DFT results

HSE06 on r²SCAN geometries gives a Zn atom (bonded to 4 O; 3.78 Å from the defect) at an O vacancy holding one H (charge +1; as H on metal; the missing O was bonded to 3 In and 1 Ga; nearest metals Ga at 1.8 Å, In at 2.2 Å, In at 2.3 Å, In at 2.3 Å and In at 3.4 Å) in amorphous In-Ga-Zn oxide (In:Ga:Zn = 5:1:3) (remark: such values missed their lab check; a learned potential made the glass) a ⁶⁷Zn quadrupolar coupling constant C_Q of 25.8 MHz.
RPBE//rev-vdW-DF2 predicts that the reaction cyclo[CH(Si)CHCHCHCH]* → (Cp)* + Si* on Si-terminated TaSi2(10-12) (remark: not checked against measurements) has a ΔE_r (each adsorbed species calculated separately) of 0.22 eV.
r²SCAN+rVV10 on r²SCAN geometries predicts that an extra Li atom in hydrogenated amorphous silicon carbonitride (SiCN:H) with 39% H (charge 0, mean over cells' lowest sites) (remark: not checked against measurements; the glass is a bond-switching model; charge or spin leaves the guest in some cells; the glass settled further in some cells) has a formation energy in the Li-rich limit (bulk Li reference) of 0.15 eV and a solution energy relative to a free Li atom of -1.47 eV.
r2SCAN predicts that an O atom (bonded to 1 In, 1 Ga and 2 Zn; 2.95 Å from the defect) at interstitial H (charge -1; as H on metal; nearest metals Ga at 1.6 Å, Zn at 2.0 Å, Zn at 2.1 Å, Zn at 3.2 Å and Zn at 3.3 Å) in a-InGaZnO (In:Ga:Zn = 1:3:6) (remark: such values missed their lab check; a learned potential made the glass; usually not the lowest form at this charge) has a C_Q(¹⁷O) of -3.32 MHz and an electric field gradient asymmetry parameter of 0.74.
HSE06 on r²SCAN geometries predicts that an O atom (bonded to 2 In and 2 Zn; to 3 In and 1 Zn without the defect; 3.96 Å from the defect) at an O vacancy holding two H (charge 0; as two H on metals; the missing O was bonded to 2 In and 1 Ga; nearest metals Ga at 1.8 Å, In at 2.3 Å, Zn at 2.8 Å, In at 2.9 Å and Zn at 3.5 Å) in amorphous InGaZnO4 generated with a cooling rate of 270 K/ps (remark: such values missed their lab check; a learned potential made the glass; includes a lasting rearrangement of the glass) has a C_Q(¹⁷O) of -3.21 MHz.
r²SCAN-D4//ωB97X-D3(BJ) predicts that the formation of the As(OH)⁺/OH⁻ ion pair in electron collisions with free As(OH)2 molecules (remark: not checked against measurements) has a minimum energy thermochemically required for the reaction at 0 K of 10.40 eV.
scalar-relativistic r²SCAN predicts that an isolated neutral He–Zr atom pair (lowest electronic state found, head-on collision, by centre-of-mass energy) (remark: not checked against measurements) has a r_min(E = 300 eV) of 0.4409 Å, a r_min(E = 1000 eV) of 0.2559 Å and a r_min(E = 3000 eV) of 0.1446 Å.
r2SCAN predicts that an In atom (bonded to 6 O; 3.34 Å from the defect) at interstitial H (charge -1; as H on metal; nearest metals In at 1.8 Å, In at 1.9 Å, Zn at 3.1 Å, In at 3.3 Å and Ga at 3.3 Å) in a-InGaZnO (In:Ga:Zn = 4:1:1) (remark: such values missed their lab check, which had only other elements; a learned potential made the glass; usually not the lowest form at this charge; the sign means little, as η is near 1) has a QCC C_Q for In-115 of 288 MHz and an electric field gradient asymmetry parameter of 0.99.